First-principles data

AgHg2NpO6 in P-1, no. 2
functional: r²SCAN+rVV10
electron effective mass mn* (density of states): 45 m_e
conduction-band effective DOS at 300 K: 7.6e+21 per cm³
CB1–CB2 separation: 0.45 eV
hole effective mass: 2.8 m_e
mdh*: 2.8 m_e
NV (300 K): 1.2e+20 per cm³

Gd2O2(CN2) in P-3m1, no. 164
functional: r²SCAN shifted to the HSE06 gap
direct absorption onset at α = 1 μm⁻¹: 5.13 eV
calculated energy difference ΔE (absorption onset minus band gap): 0.02 eV
direct absorption onset at α = 10 μm⁻¹: 5.47 eV
α_direct at λ = 589 nm: 0.00 per μm
photovoltaic efficiency limit of a 0.5 μm film from direct optical transitions: 0.0 %

Ta6MnSn2 in P-62m, no. 189
functional: r2SCAN
elastic stiffness C11: 282 GPa
elastic stiffness C12: 139 GPa
elastic stiffness C13: 146 GPa
elastic stiffness C33: 224 GPa
elastic stiffness C44: 85.7 GPa

Ba2YO4 in I4/mmm, no. 139
functional: r2SCAN
nearest-neighbour bond length d(Y–O): 2.20 Å
nearest-neighbour bond length d(Ba–O): 2.52 Å

Zr3NbTe8 in R-3m, no. 166
functional: r²SCAN+rVV10
bare Drude plasma energy: 2.38 eV
minimum Drude plasma frequency over polarization directions: 0.85 eV
lowest plasmon energy ħω_pl: 17.10 eV
solar absorptance of an opaque sample: 59 %
daylight transmittance of a 10 nm film: 61 %
spectral extent of optical hyperbolicity: 0.34 eV

Hg3SiSe2F6 in P-3m1, no. 164
functional: HSE06
calculated smallest valence-to-conduction band separation at the same k-point: 4.26 eV
calculated band gap with SOC: 3.92 eV
calculated lowest direct energy gap with spin–orbit effects: 4.26 eV

TaCoRuPt in Pmmm, no. 47
functional: r2SCAN
ΔEf: -0.44 eV/atom

ScHf2Zr4Ti in P4/mmm, no. 123
functional: r2SCAN
calculated energy band gap: 0.00 eV